{"formula": "InGaZnO4 (amorphous, low density, 4.75 g/cm³)", "case": "Ga atom (neighbours O at 1.79, 1.88 and 1.99 Å; H at 1.56 Å; nearest metal Ga at 3.02 Å; 1.56 Å from the defect) at interstitial H (charge -1; as H on metal; nearest metals Ga at 1.6 Å, Ga at 3.3 Å, Zn at 3.5 Å, Zn at 3.5 Å and Ga at 3.6 Å)", "xc": "r2SCAN", "remark": "not checked against measurements; a learned potential made the glass; usually not the lowest form at this charge; includes a lasting rearrangement of the glass; without the cell's charged background, about 0.2 eV higher per unit of positive charge; with the core hole its sign may differ", "initial-state gallium 1s core-electron binding energy minus its mean value in the film without defects [eV]": -0.78, "initial-state chemical shift of the Ga 1s XPS binding energy from the same atom's defect-free value [eV]": -0.45}